Simulation summary

baddeleyite-type hafnium oxide, Pd<sub>Hf</sub> defect, charge +1, spin 1/2, about C1 symmetry, nucleus: O with 3 Hf at 2.04 to 2.18 Å, 2.72 Å from the atom with the most spin / r²SCAN on HSE06 geometries (remark: in a test radical the isotropic part was over 25% off the all-electron value) / ¹⁷O Fermi contact term: -13.5 MHz / ¹⁷O anisotropic hfi parameter (A∥ − a)/2: -12.4 MHz
quartz (silica) in P3<sub>2</sub>21, Cd<sub>Si</sub> defect, charge -1, spin 1/2, about C1 symmetry, nucleus: O with 2 Si at 1.60 to 1.62 Å, 2.55 Å from the atom with the most spin / PBEsol on HSE06 geometries / ¹⁷O Fermi contact term: -0.98 MHz / ¹⁷O anisotropic hfi parameter (A∥ − a)/2: -10.7 MHz / nuclear quadrupole coupling constant of ¹⁷O: -4.93 MHz / site spin magnetisation (Voronoi-cell integration): 0.062 electrons
α-Al2O3 in R-3c, Ca on Al's site next to Si on Al's site, charge -1, spin 1/2, about C1 symmetry, nucleus: O with 3 Al at 1.80 to 1.94 Å, 2.36 Å from the atom with the most spin / DD-PBE0 on HSE06 geometries (remark: this charge is never the stable one) / ¹⁷O Fermi contact term: -106 MHz / ¹⁷O anisotropic hfi parameter (A∥ − a)/2: -12.0 MHz / nuclear quadrupole coupling constant of ¹⁷O: 2.32 MHz / site spin magnetisation (Voronoi-cell integration): 0.089 electrons
HfZrO4 in Pc, F on O's site next to Ga on Hf's site, polar orthorhombic phase, Hf and Zr in alternate (001) planes, charge +1, spin 1/2, on the O site with 2 Hf and 1 Zr at a mean 2.11 Å, about C1 symmetry, nucleus: O with 2 Hf at 2.01 to 2.21 Å and 1 Zr at 2.16 Å, 2.68 Å from the atom with the most spin / r²SCAN on HSE06 geometries (remark: a lower, rearranged state exists; in a test radical the isotropic part was over 25% off the all-electron value) / ¹⁷O Fermi contact term: -10.8 MHz / ¹⁷O anisotropic hfi parameter (A∥ − a)/2: -11.3 MHz
zircon (ZrSiO<sub>4</sub>), (P<sub>Si</sub> + N<sub>O</sub>) complex, charge -1, spin 1/2, about C1 symmetry, nucleus: O with 1 Si at 1.61 Å and 2 Zr at 2.19 to 2.20 Å, 2.2 Å from the atom with the most spin / HSE06 (remark: this charge is never the stable one) / ¹⁷O Fermi contact term: 6.54 MHz / ¹⁷O anisotropic hfi parameter (A∥ − a)/2: -1.68 MHz / site spin magnetisation (Voronoi-cell integration): 0.040 electrons / N<sub>s</sub>↑ − N<sub>s</sub>↓ in the atom's PAW sphere: -0.001 electrons / PAW-sphere p spin population of the atom: 0.001 electrons
rutile GeO2 in P42/mnm, N on O's site next to a vacancy of O, charge 0, spin 1/2, about C2v symmetry, nucleus: O with 3 Ge at 1.87 to 1.93 Å, 1.87 Å from the atom with the most spin, mean of 4 alike / r²SCAN on HSE06 geometries (remark: this charge is never the stable one; in a test radical the isotropic part was over 25% off the all-electron value) / ¹⁷O Fermi contact term: -44.1 MHz / ¹⁷O anisotropic hfi parameter (A∥ − a)/2: -5.88 MHz
monoclinic ZrO2 in P21/c, Cr on Zr's site, charge -2, spin 2, about C1 symmetry, nucleus: O with 3 Zr at 2.07 to 2.16 Å, 2.78 Å from the atom with the most spin / PBEsol on HSE06 geometries / ¹⁷O Fermi contact term: -4.95 MHz / ¹⁷O anisotropic hfi parameter (A∥ − a)/2: -0.68 MHz / nuclear quadrupole coupling constant of ¹⁷O: -0.80 MHz / site spin magnetisation (Voronoi-cell integration): 0.025 electrons
wurtzite ZnO in P63mc, Ag on Zn's site next to interstitial Li, charge +1, spin 1/2, about Cs symmetry, nucleus: O with 1 Li at 1.83 Å, 3 Zn at 1.98 to 2.03 Å and 1 Ag at 2.38 Å, 2.38 Å from the atom with the most spin, mean of 2 alike / HSE06 / ¹⁷O Fermi contact term: -17.7 MHz / ¹⁷O anisotropic hfi parameter (A∥ − a)/2: -13.5 MHz / nuclear quadrupole coupling constant of ¹⁷O: 1.24 MHz / η<sub>Q</sub>: 0.51 / site spin magnetisation (Voronoi-cell integration): 0.077 electrons / N<sub>s</sub>↑ − N<sub>s</sub>↓ in the atom's PAW sphere: 0.003 electrons